Computed values

We ran transition-state theory on r²SCAN-D4//PBE0-D3(BJ) with Lindemann falloff on the gas-phase reaction Cu(iPr-amd) → CuH + CH3CH(CH3)NC(CH3)NC(CH3)CH3 (iPr-amd: N,N'-diisopropylacetamidinate) (remark: the same calculation in ωB97M-V missed its lab check on main-group rates; the saddle lies below the separated products) and found that its log10 of the rate coefficient in s⁻¹ at 300 °C with N2 as bath gas at 100 Pa is 6.0. We ran RPBE + harmonic transition-state theory on rescaled rev-vdW-DF2 geometries and vibrations on near-surface N diffusion into the Al-terminated RuAl(100) slab (N coverage 9.8 nm⁻² (7 per cell), least strongly bound atom, lowest-energy adsorption site → lowest-energy subsurface site (depth ≤ 2.15 Å), others stay on the surface) (remark: not checked against measurements) and found that its lg(k/s⁻¹) at 200 °C is -20.3, its lg(k/s⁻¹) at 300 °C is -14.5 and its lg(k/s⁻¹) at 400 °C is -10.4. When inward diffusion of H at the Si-terminated CoSi2(111) surface (the most weakly bound atom of an adsorbed layer of 10.1 H atoms/nm² (5 per cell), with the others left on the surface, from its most stable site on the surface to that up to 2.58 Å deep, no tunneling) is calculated with rev-vdW-DF2 + harmonic transition-state theory (remark: not checked against measurements; the thin clean slab is slightly more stable with its upper planes slid; rough, as the saddle is mainly a motion of other atoms; the saddle leads to a state with another adatom moved), the lg(k/s⁻¹) at 200 °C is -4.9, the lg(k/s⁻¹) at 300 °C is -1.8 and the lg(k/s⁻¹) at 400 °C is 0.4. When the reaction Si-O + HCl → Si-Cl + H-O of one molecule with one Si-O bond in SiO2 glass (for one representative 1.61 Å Si–O bond, attacked Si coordinated by 4 O, leaving O by 2 Si, Si–O–Si angle 158°) is calculated with transition-state theory on r²SCAN+rVV10 (remark: not checked against measurements; a learned potential made the glass; may be several orders of magnitude too high; rough, as the saddle's unstable mode wasn't resolved; no tunnelling or back reaction), the log10 rate coefficient (s⁻¹, molecule already at the bond, 25 °C) is -14.1 and the log₁₀ k_eff (effective rate per bond in s⁻¹, equilibrium with 1 bar gas, 25 °C) is -22.4. We ran transition-state theory on r²SCAN+rVV10 on the reaction B-N + H2O → B-OH + H-N of one molecule with one B-N bond in amorphous SiBCN with 8% H (modelled as Si28B24N54C8H10) (at one 1.51 Å bond picked as typical, with the attacked B bonded to 2 N and 1 C, and the leaving N to 1 B and 2 Si at angles of 124° and 140° to the bond) (remark: not checked against measurements; the glass is a bond-switching model; this glass's gap and easiest reactions may be those of defects; may be several orders of magnitude too high; no tunnelling or back reaction) and found that its log10 rate coefficient (s⁻¹, molecule already at the bond, 25 °C) is -10.1 and its log₁₀ k_eff (effective rate per bond in s⁻¹, equilibrium with 1 bar gas, 25 °C) is -10.2. When the reaction Si-H + HF → Si-F + H2 of one molecule with one Si-H bond in hydrogenated amorphous silicon carbonitride (SiCN:H) with 39% H (modelled as Si36N22C28H54) (at one 1.5 Å bond picked for a low transition state, with the attacked Si bonded to 1 H, 2 N and 1 C, and the leaving H to 1 Si) is calculated with transition-state theory on r²SCAN+rVV10 (remark: not checked against measurements; the glass is a bond-switching model; may be several orders of magnitude too high; the highest of 2 saddles; no tunnelling or back reaction), the log10 rate coefficient (s⁻¹, molecule already at the bond, 25 °C) is -2.4 and the log₁₀ k_eff (effective rate per bond in s⁻¹, equilibrium with 1 bar gas, 25 °C) is -2.9. When the gas-phase reaction Al(CH3CH(CH2)CH3)2(CH3) → AlH(CH3CH(CH2)CH3)(CH3) + CH3C(CH2)CH3 is calculated with transition-state theory on ωB97M(2)//PBE0-D3(BJ) with Lindemann falloff (remark: the same calculation in ωB97M-V missed its lab check on main-group rates), the log10 of the rate coefficient in s⁻¹ at 300 °C with N2 as bath gas at 100 Pa is 2.5. We ran transition-state theory on r²SCAN+rVV10 on the reaction Hf-O + H2 → Hf-H + H-O of one molecule with one Hf-O bond in HfSiO4 glass (one bond chosen for a low-lying TS, d(Hf–O) = 2.1 Å, ∠Hf–O–Hf = 97° and 108° from this bond, 5 O on the attacked Hf, 3 Hf on the leaving O) (remark: not checked against measurements; a learned potential made the glass; may be several orders of magnitude too high; the search is unsure in glasses with a metal; rough, as the saddle's unstable mode wasn't resolved; the attacked bond doesn't fully break; no tunnelling or back reaction) and found that its log10 rate coefficient (s⁻¹, molecule already at the bond, 25 °C) is -4.9 and its log₁₀ k_eff (effective rate per bond in s⁻¹, equilibrium with 1 bar gas, 25 °C) is -10.8.